First-principles data

When a Fe_Ni center (next to 6 Co and 6 Ni) in Co₂Ni₃Pt₂ (R3̄m, #166) (doped with 8.33% iron) is calculated with DFT-PBEsol, the average DOS within approximately ±0.4 eV of the Fermi level is 1.217 states/eV per atom, the electron spin polarization in an energy window around E_F is -64.14 %, the net spin magnetic moment per cell is 26.22 Bohr magnetons and the largest on-site spin moment is 2.737 Bohr magnetons. We ran r2SCAN+D3(BJ)-ATM on the (010) surface of In2Ga3P2Sb3 (Cm) (4.2 Å film) and found that its surface formation energy is 0.5 J/m2. When HfInPd (P31m, #157) is calculated with r2SCAN+SOC, the average DOS within approximately ±0.4 eV of the Fermi level is 0.432 states/eV per atom. We ran vdW-DF-C09 on a Nᵢ⁰ center in GeSc₄Se₃ (I4/mmm, #139) (32-atom host supercell, chemical potentials taken from the elemental phases) (remark: doubtful: it includes the strain energy of another functional's geometry) and found that its E_f is -0.7 eV. When GaInS₂ (C2/c, #15) is calculated with DFT (r2SCAN), the S-wave velocity of the polycrystalline material is 1.591 km s⁻¹ and the elastic Debye temperature θ_D is 181.3 K. We ran DFT-PBEsol on the Al₃AsInSb₃(0 1 0) surface (Cm, #8) (10.8 Å thin film) and found that its VBM depth below vacuum is 4.9 eV. When an I_Se center (site 2 of 3) in SSe₃TaW (P3̄m1, #164) (1 of 18 replaced) is calculated with MS-PBEl (remark: doubtful: it includes the strain energy of another functional's geometry), the substitution energy E_sub is 0.6 eV. We ran DFT-PBEsol on Zn4SSe2Te (Amm2) and found that its calculated width of the largest electronic gap close to E_F is 0.572 eV and its calculated occupied-unoccupied gap is 0.572 eV.